Simulation summary

InGaB2As4 [P1] (+0.75% biaxial strain in the (001) plane) was studied in HSE06, where its computed Eg (direct) equals 0.860 eV.

Within GGA-PBEsol, SrRhO3 [P6_3/mmc] is found to have a N(E) within ~0.2 eV of EF of 0.458 states/eV per atom.

Within PET-OMat-S (machine-learned potential), TiCoRhSi [Cmmm] (under biaxial strain of +1% in the (001) plane) is found to have a cell volume per atom of 13.0 Å³ per atom.

Within GGA-PBEsol, Ba2MgSeO6 [Fm-3m] is found to have a computed band gap Eg of 0.82 eV.